First-principles data

Calculations on Ti2Ga in Cmcm (under +1.5% shear between [001] and [100]) with DFT-LDA (remark: doubtful: the average over energy may be far from the value at the Fermi level itself, and can even change the other way) yield a density of states within about 0.2 eV of the Fermi level of 1.045 states/eV per atom.
With MS1, we obtain for YFeB in P4/nmm (+3% biaxial strain in (001), no Poisson relaxation) (remark: doubtful: it relaxed to a cell whose proportions differ from the given one's by over 8%) a density of states within about 0.2 eV of the Fermi level of 0.551 states/eV per atom, a spin polarisation near the Fermi level of -14.69 %, a largest spin moment on one atom of 1.615 μB, an energy relative to the unstrained cell of 24.75 meV/atom and a mean in-plane stress, positive in tension of 7.640 GPa.